## zinc-blende GaAs (space group F-43m), +1.2% uniaxial strain along [111]
DFT-LDA results
energy relative to the unstrained structure: 1.346 meV/atom
uniaxial stress σ (positive in tension): 1.593 GPa

## Rb4HIBr2 (space group P2/m)
N12-SX results
remark: doubtful
hole effective mass (harmonic mean over directions): 6.543 m0

## monoclinic GaAl$_{2}$B$_{2}$N$_{5}$ (space group No. 8)
r2SCAN+D3(BJ)-ATM results
remark: without LO-TO splitting
ω$_{max}$(Γ): 1014 cm-1

## monoclinic Te$_{2}$AsPSe (space group No. 12)
B1WC results
remark: doubtful: it includes the strain energy of another functional's geometry
E$_{mix}$ (ref. Te$_{2}$As$_{2}$Se and Te$_{2}$P$_{2}$Se, both R-3m): 8.076 meV/atom

## rhombohedral BaBiAsB$_{2}$O$_{7}$ (space group No. 146)
MS-PBEl results
average electron effective mass: 0.74 m0

## cubic Sr$_{2}$Au intermetallic (space group No. 225)
hybrid DFT (HSE06) results
volume: 38.5 Å^3/atom

## hexagonal Cu$_{6}$Ge$_{2}$S (space group No. 189), in the Pd$_{6}$Ge$_{2}$S lattice
DFT (PBEsol) results
near-Fermi-level density of states (DOS, window half-width ≈ 0.2 eV): 0.327 states/eV per atom

## trigonal CoAs$_{2}$O$_{6}$ (space group No. 162)
PET-OMat-S (machine-learned potential) results
remark: not the ground state; without LO-TO splitting
ω$_{max}$(Γ): 694 cm-1

## trigonal NbSi$_{5}$C$_{4}$Ge$_{2}$ (space group No. 156)
HSEsol results
theoretical electronic band gap: 0.00 eV

## BeCdSn2Sb4 (space group I-42m)
MACE-MPA-0 (machine-learned potential) results
elastic tensor component C$_{44}$: 21.53 GPa
highest Γ-point phonon frequency of the simulation cell: 454.0 cm-1
ν (Hill average): 0.351
aggregate compressional wave velocity V$_{P}$: 3.514 km s⁻¹
transverse sound velocity v$_{t}$ of the polycrystalline aggregate: 1.683 km s⁻¹
Debye temperature (elastic): 178.0 K

## tetragonal cesium lithium sulfide (CsLiS) (space group No. 129)
DD-r2SCANH results
theoretical electronic band gap: 4.43 eV

## rhombohedral Ga$_{4}$BP$_{5}$ (space group No. 160)
GW (G₀W₀@HSE06) results
theoretical minimum vertical band gap: 1.743 eV

## orthorhombic ScPdAg intermetallic (space group No. 63)
BEEF-vdW results
theoretical electronic band gap: 0.00 eV

## MgTi2Sn (space group P4/mmm)
DFT (r2SCAN) results
volume: 18.6 Å^3/atom

## CsScS2 (space group P63/mmc), -1.5% uniaxial strain along [1-100]
HISS results
volume: 25.4 Å^3/atom

## monoclinic In$_{2}$GaAlP$_{3}$Sb (space group No. 8)
DFT (r2SCAN) results
hole effective mass (harmonic mean over directions): 0.184 m0
highest Γ-point phonon frequency of the simulation cell: 383.6 cm-1
E$_{mix}$ (ref. In$_{3}$AlP$_{3}$Sb and Ga$_{3}$AlP$_{3}$Sb, both R3m): 13.03 meV/atom